We ran rev-vdW-DF2 on the band of the bend of SiH bonded to three Si (8 modes per cell) at the reacting site before the step Si-H* + Hf(OMe)4 → Si-Hf(OMe)3* + MeOH on dimerized Si(100) slab (2×1 reconstruction, one terminal H per dimer atom) (1.2 nm² per periodic cell) and found that its harmonic freq. (intensity-weighted avg.) is 594 cm^-1.
We ran rev-vdW-DF2 on the band of the Mo-O stretch of O bonded to Mo (one mode per cell) at the reacting site before the step O-MoOCl3* + H2S → O-MoOCl2(SH)* + HCl (earlier: MoOCl4 binds at O-H and loses Cl as HCl) on (101) surface of α-cristobalite SiO2 with 4.9 Q³ silanols/nm² (1.6 nm² per periodic cell) (remark: such values missed their lab check in r2SCAN+rVV10) and found that its harm. freq. is 1018 cm^-1.
When the band of the Si-C stretch of CH2 bonded to C and Si (2 modes per cell) at the reacting site after the step N-H* + Si(nPr)Cl3 → N-Si(nPr)Cl2* + HCl on β-Si3N4(0001) surface terminated with 6.0 NH2 and 6.0 NH per nm² (1.5 nm² per periodic cell) is calculated with rev-vdW-DF2 (remark: such values missed their lab check in r2SCAN+rVV10; the product may have lower forms), the harmonic freq. (intensity-weighted avg.) is 731 cm^-1.
We ran rev-vdW-DF2 on the band of the up-and-down vibration of H bonded to three Ru (one mode per cell) at the reacting site after the step RuCp2 → C10H9Ru* + H* (RuCp2 dissociates at a C-H bond of a ring) on Ru(0001) covered by a quarter monolayer of hcp-hollow O in a (2×2) structure (1.0 nm² per periodic cell) (remark: such values missed their lab check in r2SCAN+rVV10; the product may have lower forms) and found that its harm. freq. is 1184 cm^-1.
When the band of the skeletal bend at CH bonded to two C (mixed with the skeletal bend at C bonded to two C and Si; the 4th highest in wavenumber of 4 such; one mode per cell) at the reacting site after the step O-H* + SiPh(OMe)3 → O-SiPh(OMe)2* + MeOH on hydroxylated α-Al2O3(0001) slab bearing 15.3 bridging OH per square nanometer of surface (1.4 nm² per periodic cell) is calculated with DFT-PBEsol (remark: such values missed their lab check in r2SCAN+rVV10; the product may have lower forms), the harm. freq. is 383 cm^-1.
We ran HSE06 at r2SCAN's lattice on the La-H pair (La_Hf–H_i) in m-hafnium dioxide (charge 0, C1 symmetry, local vibrational mode: the highest of 2, mainly a stretch of O-H) and found that its harm. freq. is 3622 cm^-1.
We ran DFT-r2SCAN on the C-La pair (C_O–La_Zr) in hafnium zirconate [Pc] (polar orthorhombic phase, Hf and Zr in alternate (001) planes, charge 0, at a 3-fold site of O, C1 symmetry, local vibrational mode: the only one, mainly a stretch of O-C) (remark: its lab check passed, but had no case like this) and found that its harm. freq. is 934 cm^-1, its harmonic vibrational wavenumber after ¹²C → ¹³C isotopic substitution of the defect's C is 912 cm^-1 and its ω_harm (¹⁶O→¹⁸O, one O at 1.44 Å from defect C) is 915 cm^-1.
We ran DFT-PBEsol on the band of the skeletal bend at N bonded to two C and two Ir (mixed with the rock of CH3 bonded to N; the highest in wavenumber of 3 such; one mode per cell) at the reacting site before the step SiMe3* → SiMe2* + Me* (earlier: SiMe3(NMe2) dissociates at its bond to NMe2) on bare Ir(111) surface (1.0 nm² per periodic cell) (remark: such values missed their lab check in r2SCAN+rVV10) and found that its harm. freq. is 513 cm^-1.
We ran r2SCAN+rVV10 on the band of the O-H stretch of hydrogen-bonded OH bonded to Ga and In (one mode per cell) at the reacting site after the step O-H* + O-AlCl2* → (O)2AlCl* + HCl (earlier: AlCl3 monomer binds at O-H and loses Cl as HCl) on a-InGaZnO4 terminated by OH at an areal density of 6.9 nm⁻² (1.2 nm² per periodic cell) (remark: such values missed their lab check in r2SCAN+rVV10; one small patch, and a learned potential made the glass; other bonds also changed, which the equation doesn't show; the product may have lower forms) and found that its harm. freq. is 2956 cm^-1 and its harmonic frequency with H replaced by D is 2161 cm^-1.
When Mn on Ga's site next to Si on Ga's site in wurtzite GaN [P63mc] (charge +1, Cs symmetry, local vibrational mode: the 3rd highest of 8) is calculated with PBEsol at r2SCAN's lattice (remark: may lie within the host's longitudinal optical band), the harm. freq. is 753 cm^-1.
When the Te-H pair (Te_As–H_i) in gallium(III) arsenide (charge 0, C3v symmetry, local vibrational mode: the highest of 2, mainly a stretch of Ga-H) is calculated with RPBE at r2SCAN's lattice, the vibrational wavenumber in the harmonic approximation using a cell with 64 sites and a single k point is 1599 cm^-1.